DFT (PBE) gives Zn8Cu5 (I-43m, no. 217) (+1% biaxial strain in the (001) plane) (remark: doubtful) a density of states within about 0.4 eV of the Fermi level of 0.209 states/eV per atom.

PET-OMAD-S (machine-learned potential) predicts that WTaAs2 (Pmm2, no. 25) (-0.5% uniaxial strain along [001]) has a volume of 16.4 Å³/atom.

PET-OMat-S (machine-learned potential) gives Co3Pd3FeMn (P2/m, no. 10) (+3% biaxial strain in the (010) plane) an energy relative to the unstrained cell of 6.838 meV/atom and a mean in-plane stress, positive in tension of 2.549 GPa.

DFT (PBEsol) gives V2MgO6 (C2/m, no. 12) (at 8 GPa) a calculated band gap of 2.46 eV.

PBE+D3(BJ) predicts that GaAlTl2SSe3 (P3m1, no. 156) (remark: doubtful: the gap is so narrow that the bands may be crossed or inverted) has a calculated band gap of 0.05 eV.

DFT-LDA predicts that Al4PN3 (P-43m, no. 215) has a volume of 12.3 Å³/atom.

DFT (PBE) gives Cd2RuLi (Fm-3m, no. 225) (on the lattice of LiRuIn2) a bulk modulus of 82 GPa.

revTPSS predicts that SnWO5 (Cm) (at 2.5 GPa) has a calculated smallest direct gap of 2.334 eV.